With r2SCAN+rVV10, we obtain for an unsupported 8-cation-layer HfO$_{2}$ (110) slab cleaved from the tetragonal P42/nmc phase (indexed using lattice constants 3.6 × 3.6 × 5.2 Å, uncoated, variable-cell relaxation in plane, as-cut area basis) (remark: not checked against measurements; the k-mesh can miss a band edge) an ionisation energy (mean of both faces) of 7.71 eV, an electron affinity (mean of both faces) of 3.52 eV and a calculated band gap (counting any surface states) of 4.18 eV.

Calculations on a free-standing (010) slab of monoclinic (P21/c) ZrO$_{2}$ with 6 cation layers (F substituted for O at 2 F per O, 2 O replaced per 27 Å² on each face) with one-shot HSE06 on r2SCAN+rVV10 orbitals and geometries (remark: this method missed its lab check; the k-mesh can miss a band edge) yield an ionisation energy (from the bulk band edge, mean of both faces) of 9.77 eV.

Calculations on a free-standing (001) slab of monoclinic (P21/c) Hf$_{0.5}$Zr$_{0.5}$O$_{2}$ with 6 cation layers (alternating Hf and Zr planes, 1 HF adsorbed per 27 Å² cell on each surface) with r2SCAN+rVV10 (remark: the same calculation in HSE06 missed its lab check; sensitive to the arrangement of H; the k-mesh can miss a band edge) yield an ionisation energy (from the bulk band edge, face with the higher vacuum level) of 7.88 eV and an ionisation energy (from the bulk band edge, face with the lower vacuum level) of 7.77 eV.